DFT results

Formula & Symmetry & Theory & net spin moment [Bohr magnetons per atom] \\
\hline
PuTh2P3 & #71 & r2SCAN & 0.0 \\
Co9Te16 & #10 & r2SCAN & 0.0 \\
PaBaO3 & #221 & r2SCAN & 0.0 \\
UTl2KBr6 & #146 & r2SCAN+U & 0.3 \\
C7H8ClCuN3O2 & #2 & r2SCAN+rVV10 & 0.0 \\
Cu2YCeSi2 & #164 & r2SCAN & 0.2 \\
Al2Co3Mg & #123 & r2SCAN & 0.0 \\
Ga3CuGd & #107 & r2SCAN & 0.0 \\